Calculated properties

thermal ALD of ScSi on Sc/Si-terminated ScSi(010) (axes c < a < b) from Sc(MeCp)3, then SiH3CH3, doses: 10 Pa for 2 s then 100 Pa for 10 s, with 5 s purges | a mean-field microkinetic model on rev-vdW-DF2 (worse than guessing on published processes) (remark: this model missed its lab check; the model has no silicide that is richer in Si; growth from the precursor alone may be false; the precursor already loosens a ligand as it lands; the model has no sink for the precursor's carbon, so any that stays limits growth; no growth of ScSi, with solid SiC favoured; that may be false, as this functional puts deposition too far uphill) | net Sc GPC at 100 °C: 0.00 atoms/nm² | net Sc GPC at 200 °C: 0.00 atoms/nm² | net Sc GPC at 300 °C: 0.00 atoms/nm² | net Sc GPC at 400 °C: 0.00 atoms/nm²